Computed values

compound	system	functional	remark	result
Si(001) surface with a 2×1 surface unit cell and Cl termination	reaction P(SiH3)3(g) + Cl* → P(SiH3)2* + SiH3Cl(g) (exchange with a surface group; the two bonds swap partners) at a surface Ge atom next to Ge, surface cell area 2.36 nm²	RPBE//r²SCAN+rVV10	not checked against measurements	adsorption energy before reaction (negative if bound) 0.23 eV; reaction energy ΔE, separated reactants → separated products 0.40 eV; reaction energy from separated reactants to adsorbed products, before desorption 1.98 eV
H-terminated 4H-SiC(0001̄) (one H per surface C atom)	etch step (*Si)3CH + H2O(g) → (*Si)3C(OH) + H2(g) (H2O replacing H), 0.98 nm² supercell	r²SCAN+rVV10	not checked against measurements; on the hexagonally stacked one of this polytype's two terraces	reactant adsorption energy (negative if bound) -0.17 eV; overall reaction energy (isolated reactants to isolated products) 1.43 eV; reaction energy from separated reactants to adsorbed products 1.38 eV; E_des of the gaseous product 0.05 eV
Si(001)-2×1, clean, simulated with four surface dimers per cell	reaction BH3(g) → BH2* + H* (dissociative adsorption) at the two atoms of one dimer (bare Si and bare Si), surface cell area 1.18 nm²	rev-vdW-DF2//r²SCAN+rVV10	not checked against measurements	adsorption energy before reaction (negative if bound) -1.96 eV; reaction energy from separated reactants to product -1.93 eV
bare a-InGaZnO₄	etch step *In + *OH + HCl(g) → *In-Cl + H2O(g) (HCl turning OH into H2O, with its Cl going to In; once the site has reacted with 1 HCl), surface unit cell of 1.16 nm²	HSE06-D3(BJ)//r²SCAN+rVV10	not checked against measurements; one patch of a glass that a learned potential made; the reference surface relaxed to a lower form	adsorption energy before reaction (negative if bound) -0.63 eV
α-cristobalite SiO₂(101) with single silanols (one OH per surface Si) at 4.9 per nm²	reaction O-SiH(NMe2)2* + H → O-Si(NMe2)2* + H2 (hydrogen abstraction by a radical; following O-H* + SiH(NMe2)3 → O-SiH(NMe2)2* + HNMe2; the grafted Si is bonded to one O of the surface), surface cell area 1.63 nm²	ωB97M-V//r²SCAN+rVV10 with a CCSD(T) cluster correction	not checked against measurements	adsorption energy before reaction (negative if bound) 0.13 eV; reaction energy ΔE, separated reactants → separated products -0.37 eV; reaction energy from separated reactants to adsorbed products, before desorption -0.42 eV; desorption energy of the volatile product 0.04 eV
hydroxylated m-HfO₂(1̄11) (2.3 terminal OH nm⁻², 2.3 bridging OH nm⁻²)	reaction O-H* + SiMe3(OEt) → O-SiMe3* + EtOH (first ligand exchange), surface cell area 1.31 nm²	ωB97M-V//r²SCAN+rVV10	not checked against measurements	adsorption energy before reaction (negative if bound) -1.38 eV; energy of reaction from isolated reactants to isolated products, at the best site identified -0.63 eV
clean Si(001)-2×1 with a single Sb atom at the nearest non-bonded equivalent surface site	reaction BH3(g) → BH2* + H* (dissociative adsorption) at the two atoms of one dimer (bare Si and bare Si), surface cell area 2.36 nm²	r²SCAN+rVV10	not checked against measurements	adsorption energy before reaction (negative if bound) -2.23 eV; reaction energy from separated reactants to product -2.20 eV
Si₃N₄ (amorphous, surface NH₂: 4.3 nm⁻², surface NH: 4.3 nm⁻²)	etch step (*N)2(*NH)Si(NH2) + HF(g) → (*N)2SiF(NH2)···*NH2 (HF adding across the Si-N back bond (to *NH)), at the Si that starts bonded to N at 1.71, N at 1.71, N at 1.81 and N at 1.85 Å, 1.16 nm² cell	RPBE//r²SCAN+rVV10	not checked against measurements; one patch of a glass that a learned potential made; one site of one small amorphous model; the surface is metastable, as it has a lower form	reactant adsorption energy (negative if bound) -0.57 eV
fluorinated hexagonal wurtzite (P6_3mc) ZnO(101̄0) with 11.9 F/nm²	ligand transfer F* + In(CH3)3 → CH3* + InF(CH3)2, which hands CH3 to a top Zn atom (originally bonded to 4 F and 1 O), surface unit cell of 1.34 nm²	r²SCAN+rVV10	not checked against measurements; the surface is metastable, as it has a lower form	adsorption energy before reaction (negative if bound) -1.03 eV; overall reaction energy, separated reactants to separated products 0.26 eV; reaction energy from the separated reactants to the adsorbed products, before desorption -1.41 eV; energy to desorb the gaseous product 1.67 eV; E_rxn for the most stable form of the surface found, isolated reactants to isolated products 0.08 eV
Ge(100)-(2×1):SH,H with one SH and one H per dimer and the SH groups aligned along one side of the row	reaction S-H* + SiMe3(NMe2) → S-SiMe3* + HNMe2 (first ligand exchange), surface cell area 1.28 nm²	ωB97M-V//r²SCAN+rVV10	not checked against measurements	adsorption energy before reaction (negative if bound) -0.51 eV; reaction energy ΔE, separated reactants → separated products -0.45 eV; reaction energy from separated reactants to adsorbed products, before desorption -0.84 eV; desorption energy of the volatile product 0.39 eV
pristine (101) facet of anatase TiO₂	etch step *TiBr + HBr(g) → *TiBr-Br + H (on 1 O) (HBr splitting its H-Br bond; once the site has reacted with 1 HBr), 1.16 nm² supercell	HSE06-D3(BJ)//r²SCAN+rVV10	not checked against measurements	reactant adsorption energy (negative if bound) -0.78 eV
CaF2(111)	ligand transfer F* + BCl3 → Cl* + BFCl2, which hands Cl to a top Ca atom (originally bonded to 7 F), 1.52 nm² cell	r²SCAN+rVV10	not checked against measurements	adsorption energy before reaction (negative if bound) -1.36 eV; overall reaction energy, separated reactants to separated products -0.80 eV; reaction energy from the separated reactants to the adsorbed products, before desorption -1.14 eV; energy to desorb the gaseous product 0.35 eV
hydroxylated α-Al₂O₃(0001) with 15.3 bridging OH/nm²	reaction O-H* + SiH3(NSi2H6) → O-SiH3* + disilazane (first ligand exchange), surface cell area 1.37 nm²	RPBE//r²SCAN+rVV10	not checked against measurements	adsorption energy before reaction (negative if bound) 0.36 eV; reaction energy ΔE, separated reactants → separated products 0.02 eV; energy of reaction from isolated reactants to isolated products, at the best site identified -0.21 eV; reaction energy from separated reactants to adsorbed products, before desorption 0.06 eV; desorption energy of the volatile product -0.04 eV
AlN(101̄0) fully covered by OH on the top Al sites and H on the top N sites, one per site	reaction O-H* + Hf(NMe2)4 → O-Hf(NMe2)3* + HNMe2 (first ligand exchange), surface cell area 0.93 nm²	HSE06-D3(BJ)//r²SCAN+rVV10	not checked against measurements	adsorption energy before reaction (negative if bound) -1.40 eV; reaction energy ΔE, separated reactants → separated products -1.70 eV; energy of reaction from isolated reactants to isolated products, at the best site identified -1.95 eV; reaction energy from separated reactants to adsorbed products, before desorption -2.78 eV; desorption energy of the volatile product 1.07 eV
6-coordinate surface site on α-AlF₃(011̄2)	ligand transfer F* + Hacac → acac* + HF, which hands acac to a top Al atom (originally bonded to 6 F), surface unit cell of 1.92 nm²	rev-vdW-DF2//r²SCAN+rVV10	not checked against measurements	adsorption energy before reaction (negative if bound) -2.08 eV; reaction energy from the separated reactants to the adsorbed products, before desorption -1.97 eV; E_rxn for the most stable form of the surface found, isolated reactants to isolated products -1.05 eV
GaAs(110) clean surface	reaction Mg(C5H5)2(g) → MgC5H5* + C5H5* (dissociative adsorption; MgC5H5 goes to the Ga atom and C5H5 to the As atom) at two top atoms that surface each other across a trough (bare Ga and bare As), surface cell area 1.35 nm²	RPBE//r²SCAN+rVV10	not checked against measurements	adsorption energy before reaction (negative if bound) 0.43 eV; reaction energy from separated reactants to product 1.99 eV